Benchmark for alpha-MnS (Fm-3m)

C12: calculated: PET-OMat-S (machine-learned potential) 18.53 GPa; DFT (PBEsol) 19.39 GPa; r2SCAN meta-GGA 48.15 GPa | measured: 74 GPa (NaCl structure)
C11: calculated: DFT (PBEsol) 172.3 GPa; r2SCAN meta-GGA 131.5 GPa; PET-OMat-S (machine-learned potential) 148.1 GPa | measured: 143 GPa (NaCl structure)
Cohesive energy: calculated: r2SCAN+rVV10 4.36 eV/atom; DFT (PBE) 3.9 eV/atom; r2SCAN meta-GGA 4.17 eV/atom | measured: 773.7 kJ/mol, or 4.009 eV per atom (enthalpy of atomisation at 298 K); 185 kcal/mol, or 4.01 eV per atom (six-coordinate structure)